Q: What does r2SCAN+rVV10 give for La-doped wurtzite Zn₀.₆₇Mg₀.₃₃O with La on 4.17% of cation sites and charge-compensating vacancies on 2.08% of cation sites (zero stress, single Zn₂₉Mg₁₆La₂O₄₈ SQS, monodomain state)?
A: The piezoelectric tensor component e33 at fixed internal coordinates is -0.44 C m⁻², the internal-strain contribution to the piezoelectric constant e33 is 2.08 C m⁻² and the clamped-ion elastic stiffness constant c33 is 274 GPa.

Task: estimate the r2SCAN+rVV10 result for polar orthorhombic (Pca21) HfO₂ with Y on 3.12% of the cation sites and H on 1.56% of the anion sites (at zero stress, single quasirandom Hf₃₁YO₆₃H supercell without domain walls, tensor axes: 1 long axis, 3 along P (P = 0 in fluorite)).
Answer: piezoelectric tensor component e33 at fixed internal coordinates 0.60 C m⁻², internal-strain contribution to the piezoelectric constant e33 -1.98 C m⁻² and clamped-ion elastic stiffness constant c33 448 GPa

Q: What does r2SCAN+rVV10 give for Mg-doped polar orthorhombic HfO₂ (Pca2₁) with Mg on 6.25% of cation sites and charge-compensating vacancies on 3.12% of O sites (coherently strained (001) film, -2% biaxial, disorder represented by one Hf₃₀Mg₂O₆₂ quasirandom cell, single ferroelectric domain, 1-axis long, 3-axis parallel to the fluorite-referenced polarization)?
A: The piezoelectric tensor component e33 at fixed internal coordinates is 0.56 C m⁻², the internal-strain contribution to the piezoelectric constant e33 is -0.68 C m⁻² and the clamped-ion elastic stiffness constant c33 is 475 GPa.